When Bi2O3 (space group Pa-3, No. 205) is calculated with r2SCAN, the static ε_r is 20.6. Experimentally, Bi2O3 (P21/c) has a static permittivity of 18.2 (298 K, at 2 MHz). When Be4HgTe5 (space group I-4, No. 82) is calculated with HSEsol, the static ε_r is 9.6. When W3Lu2O12 (space group C2/c, No. 15) is calculated with r2SCANh, the static ε_r is 11.1. We ran r2SCAN on Ac8Y7TmO24 (space group P-1, No. 2) and found that its static ε_r is 31.1. When Ti3PbO7 (space group P2_1/m, No. 11) is calculated with HSE06, the static ε_r is 48.8. We ran r2SCAN on ZnNa4O3 (space group Cc, No. 9) and found that its static ε_r is 8.8. We ran r2SCAN on Nb2Ca2O7 (space group Pna2_1, No. 33) and found that its static ε_r is 81.4. When Nb2Ca2O7 (monoclinic, P21) is measured, the static permittivity is 45 (constant strain, 33 component). We ran r2SCANh on K2CdSnTeSeS2 (space group Cc) and found that its static ε_r is 8.6. We ran r2SCAN+U on WTiO5 (space group P4/n, No. 85) and found that its static ε_r is 10.2. We ran HSE06 on Ti2HfO6 (space group Pbcn, No. 60) and found that its static ε_r is 40.1. When CaTiO3 (space group Pbcm) is calculated with r2SCAN, the static ε_r is 132.4. Experimentally, CaTiO3 (Pnma) has a static permittivity of 160 (ceramic, microwave frequency). When W3Gd2O12 (space group P2_13, No. 198) is calculated with r2SCAN, with HSE06's ε∞, the static ε_r is 6.0. We ran r2SCANh on AlRe3O12 (space group R3) and found that its static ε_r is 4.2. We ran r2SCANh on Ga4Au3NaS8 (space group Pbam, No. 55) and found that its static ε_r is 9.5. We ran HSE06 on NbLiO3 (space group Pna2_1, No. 33) and found that its static ε_r is 47.5. As measured, NbLiO3 (R3c) has a static permittivity of 28 (single crystal, along polar axis). We ran r2SCAN+U, with HSE06's ε∞ on FeLiO2 (space group Pna2_1, No. 33) and found that its static ε_r is 7.7. When ordered Ge0.5Si0.5As (space group Cm, No. 8) is calculated with r2SCAN, the static ε_r is 9.2. We ran HSE06 on ZnS2 (space group Pa-3) and found that its static ε_r is 15.7. When BeCl2 (space group P2_13, No. 198) is calculated with PBE0, the static ε_r is 6.2. We ran r2SCANh on Mg2Ga2C5N10 (space group P-1, No. 2) and found that its static ε_r is 7.5. We ran r2SCAN on CuLiO (space group I4_1/acd, No. 142) and found that its static ε_r is 8.0. We ran r2SCAN+rVV10 on ordered Ge0.625Si0.375S2 (space group P1, No. 1) and found that its static ε_r is 6.1. When LaFeF6 (space group R-3) is calculated with r2SCAN+U, with HSE06's ε∞, the static ε_r is 22.1. We ran PBE0 on TaCs3O4 (space group P6_3mc, No. 186) and found that its static ε_r is 6.8.